Simulation summary

Calculations on conduction electrons in AuI (P4_2/ncm) with r2SCAN + spin-orbit coupling yield a Seebeck coefficient at 900 K (doping 1e+18 per cm³) of -730 μV/K, a Seebeck coefficient at 900 K (doping 1e+19 per cm³) of -532 μV/K, a Seebeck coefficient at 900 K (doping 1e+20 per cm³) of -336 μV/K and a Seebeck coefficient at 900 K (doping 1e+21 per cm³) of -154 μV/K.

With r2SCAN+U, we obtain for GdCrO4 (I4_122) (remark: without LO-TO splitting) a highest zone-center phonon of 884 cm-1.

Calculations on D022 Mn3Ge with r²SCAN yield a mean linear thermal expansion at 300 K of 22.0 ppm/K, a fully quasi harmonic thermal expansion at 300 K of 31.0 ppm/K, an electrons part of thermal expansion of 1.1 ppm/K, a mean Gruneisen parameter at 300 K of 2.01, a thermal pressure at 300 K of 6.1 MPa/K and a zero point swelling of 0.87 % of volume.

With r2SCAN+U+rVV10, we obtain for CaPbMnCl6 (P-31c) a rms displacement at 298 K (Cl, c) of 0.180 Å and a rms displacement at 298 K (Cl, perpendicular to c) of 0.160 Å.

Calculations on Sr2Cu2US5 (C2/m) (absolute temperature 300 K) with r²SCAN yield a lattice thermal conductivity of 1.9 W/(m K), an isotopically pure lattice thermal conductivity of 1.9 W/(m K), a lattice thermal conductivity in 100 nm grains of 1.4 W/(m K), a lattice thermal diffusivity of 1.1 mm²/s, an isochoric heat capacity of 1.78 MJ/(m³ K) and a heat capacity weighted anharmonic linewidth percent of frequency of 3.1.

With r2SCAN+U, we obtain for Cr2(PO4)I (P2_1/c) a mean phonon frequency (Cr) of 212 cm-1, a mean phonon frequency (P) of 643 cm-1, a mean phonon frequency (O) of 521 cm-1 and a mean phonon frequency (I) of 83 cm-1.

With HSE06 + spin-orbit coupling, we obtain for conduction electrons in Zn4O3S (I-42m) a Seebeck coefficient at 600 K (doping 1e+18 per cm³) of -391 μV/K, a Seebeck coefficient at 600 K (doping 1e+19 per cm³) of -202 μV/K and a Seebeck coefficient at 600 K (doping 1e+20 per cm³) of -66 μV/K.

With HSE06 + spin-orbit coupling, we obtain for BaCaMgAs2 (Cmc2_1) a undoped conductivity over relaxation time (600 K) of 3.6e-05 ×10¹⁸ per Ω m s and a undoped conductivity over relaxation time (900 K) of 0.0031 ×10¹⁸ per Ω m s.

Calculations on SrZnCoF6 (P-31c) with r2SCAN+U yield a magnetic moment of 0.33 μB/atom.

Calculations on W2MoTe4Se2 (P3m1) with r2SCAN+rVV10 yield a formation energy of -0.29 eV/atom.

With r2SCAN+rVV10 and r2SCAN, we obtain for Mo2Se3S (P-6m2) (remark: signs depend on the cell's orientation) a piezoelectric stress coefficient (e22) of 0.00 C/m².

Calculations on WMo3S8 (P-6m2) (absolute temperature 600 K) with r2SCAN+rVV10 yield a median free path (heat carriers) of 100 nm, a median speed (heat carriers) of 3.4 km/s and a median lifetime (heat carriers) of 21 ps.

Calculations on AlTi3N4 (Pm-3m) with r²SCAN (remark: has imaginary modes; without LO-TO splitting) yield a highest zone-center phonon of 592 cm-1.

Calculations on Ca3In2As4 (Pnnm) (at 300 K) with r2SCAN+rVV10 yield a median speed (heat carriers along the worst direction) of 1.6 km/s and a median lifetime (heat carriers along the worst direction) of 9.7 ps.

With HSE, we obtain for CuSnIrS4 (Imma) an electronic permittivity of 8.66, a refractive index of 2.94, a birefringence of 0.171, a reflectance below the gap of 0.243 and an electronic polarisability of 22.6 Å³ per formula unit.

With r2SCAN + spin-orbit coupling, we obtain for valence-band holes in BaAg2GeSe2S2 (C2) (remark: The undoped crystal's own electrons and holes change the coefficient by 10 μV/K or more up to 10¹⁸ per cm³ at 900 K, and the second set's often at heavier doping and lower temperature too. Those values hang on the gap, and on giving electrons and holes the same relaxation time. r2SCAN usually makes a gap too narrow. HSE06 gives these bands a gap of 1.29 eV) a Seebeck coefficient at 900 K (doping 1e+18 per cm³) of 391 μV/K, a Seebeck coefficient at 900 K (doping 1e+19 per cm³) of 339 μV/K and a Seebeck coefficient at 900 K (doping 1e+20 per cm³) of 161 μV/K.

Calculations on Mg2SnGeP4 (I-4) with r²SCAN yield a Frohlich mass (hole) of 0.50 m_e and a Frohlich mass (electron) of 0.48 m_e.

With r²SCAN, we obtain for SrTiF6 (R-3) an electronic permittivity of 2.13, an ionic permittivity of 4.22, a refractive index of 1.46, a birefringence of 0.012, a reflectance below the gap of 0.035 and an electronic polarisability of 8.86 Å³ per formula unit.

With r2SCAN + spin-orbit coupling, we obtain for electrons in ZrIrBi (F-43m) (remark: The undoped crystal's own electrons and holes change the coefficient by 10 μV/K or more up to 10¹⁸ per cm³ at 600 K and up to 10¹⁹ at 900 K, and the second set's often at heavier doping and lower temperature too. Those values hang on the gap, and on giving electrons and holes the same relaxation time. HSE06 gives these bands a gap of 0.77 eV) a Seebeck coefficient at 300 K (doping 1e+18 per cm³) of -197 μV/K, a Seebeck coefficient at 300 K (doping 1e+19 per cm³) of -71 μV/K and a Seebeck coefficient at 300 K (doping 1e+20 per cm³) of -28 μV/K.

With r²SCAN, we obtain for LiSiBO4 (I-4) an elastic constant (C16) of -3.6 GPa.

Calculations on conduction electrons in monoclinic RhBi2 with HSE06 + spin-orbit coupling yield a Seebeck coefficient at 600 K (doping 1e+18 per cm³) of 14 μV/K, a Seebeck coefficient at 600 K (doping 1e+19 per cm³) of 10 μV/K, a Seebeck coefficient at 600 K (doping 1e+20 per cm³) of -33 μV/K and a Seebeck coefficient at 600 K (doping 1e+21 per cm³) of -77 μV/K.

With HSE06 + spin-orbit coupling, we obtain for BaSr2Bi2 (P-3m1) a undoped Seebeck coefficient with scattering by density of states (600 K) of -826 μV/K and a undoped Seebeck coefficient with scattering by density of states (900 K) of -541 μV/K.

With r²SCAN, we obtain for GaAl7N8 (Cm) (absolute temperature 300 K) a lattice thermal conductivity (a) of 120 W/(m K), a lattice thermal conductivity (b) of 150 W/(m K) and a lattice thermal conductivity (c) of 140 W/(m K).

With r2SCAN + spin-orbit coupling, we obtain for Ba2SiTe4 (P21/m) a undoped Seebeck coefficient (600 K) of 222 μV/K and a undoped Seebeck coefficient (900 K) of 137 μV/K.